DFT results

At the DFT (r2SCAN) level, tetragonal Pd4CuHg3 (P4/mmm, no. 123) (remark: not an altermagnet) shows a maximum spin polarization of the current over all directions of 0.00 %, a largest altermagnetic band splitting of 0.00 eV and a mean altermagnetic band splitting of 0.000 eV. According to DFT (r2SCAN), tetragonal MnCo8 (I4/mmm, no. 139) (remark: not an altermagnet) has a maximum spin polarization of the current over all directions of 0.00 %, a largest altermagnetic band splitting of 0.00 eV and a mean altermagnetic band splitting of 0.000 eV. At the r2SCAN+U level, Magnéli phase V5O9 (P-1, no. 2) (remark: not an altermagnet) shows a maximum spin polarization of the current over all directions of 0.00 %, a largest altermagnetic band splitting of 0.00 eV and a mean altermagnetic band splitting of 0.000 eV. At the DFT (r2SCAN) level, triclinic Fe13Si2 (P-1, no. 2) (remark: not an altermagnet) shows a maximum spin polarization of the current over all directions of 0.00 %, a largest altermagnetic band splitting of 0.00 eV and a mean altermagnetic band splitting of 0.000 eV. According to r2SCAN+U, monoclinic manganese(III) arsenate (P21/c, no. 14) (remark: not an altermagnet) has a maximum spin polarization of the current over all directions of 0.00 %, a largest altermagnetic band splitting of 0.00 eV and a mean altermagnetic band splitting of 0.000 eV. At the DFT (r2SCAN) level, lacunar spinel GeV4S8 (remark: not an altermagnet) shows a maximum spin polarization of the current over all directions of 0.00 %, a largest altermagnetic band splitting of 0.00 eV and a mean altermagnetic band splitting of 0.000 eV. At the DFT (r2SCAN) level, ilmenite-type manganese metastannate (R-3, no. 148) (remark: not an altermagnet) shows a maximum spin polarization of the current over all directions of 0.00 %, a largest altermagnetic band splitting of 0.00 eV and a mean altermagnetic band splitting of 0.000 eV. At the DFT (r2SCAN) level, antiperovskite Co3ZnN (remark: not an altermagnet) shows a maximum spin polarization of the current over all directions of 0.00 %, a largest altermagnetic band splitting of 0.00 eV and a mean altermagnetic band splitting of 0.000 eV. According to r2SCAN+U, monoclinic Sr2CeTaO6 (C2/m, no. 12) (remark: not an altermagnet) has a maximum spin polarization of the current over all directions of 0.00 %, a largest altermagnetic band splitting of 0.00 eV and a mean altermagnetic band splitting of 0.000 eV. At the DFT (r2SCAN) level, cubic ScCu4Hg (F-43m, no. 216) (remark: not an altermagnet) shows a maximum spin polarization of the current over all directions of 0.00 %, a largest altermagnetic band splitting of 0.00 eV and a mean altermagnetic band splitting of 0.000 eV. According to r2SCAN+U, vanadium dioxide(B) (C2/m, no. 12) (remark: not an altermagnet) has a maximum spin polarization of the current over all directions of 0.00 %, a largest altermagnetic band splitting of 0.00 eV and a mean altermagnetic band splitting of 0.000 eV. At the r2SCAN+U level, monoclinic SrV3O8 (C2/m, no. 12) (remark: not an altermagnet) shows a maximum spin polarization of the current over all directions of 0.00 %, a largest altermagnetic band splitting of 0.00 eV and a mean altermagnetic band splitting of 0.000 eV. At the DFT (r2SCAN) level, B2 TiCo (Pm-3m, no. 221) (remark: not an altermagnet) shows a maximum spin polarization of the current over all directions of 0.00 %, a largest altermagnetic band splitting of 0.00 eV and a mean altermagnetic band splitting of 0.000 eV. According to DFT (r2SCAN), cubic Mn17Fe12 (I-43m, no. 217) (remark: not an altermagnet) has a maximum spin polarization of the current over all directions of 0.00 %, a largest altermagnetic band splitting of 0.00 eV and a mean altermagnetic band splitting of 0.000 eV. According to DFT (r2SCAN), orthorhombic MnFe4 (Fmmm, no. 69) (remark: not an altermagnet) has a maximum spin polarization of the current over all directions of 0.00 %, a largest altermagnetic band splitting of 0.00 eV and a mean altermagnetic band splitting of 0.000 eV. At the DFT (r2SCAN) level, ThNi5 (P6/mmm) (remark: not an altermagnet) shows a maximum spin polarization of the current over all directions of 0.00 %, a largest altermagnetic band splitting of 0.00 eV and a mean altermagnetic band splitting of 0.000 eV.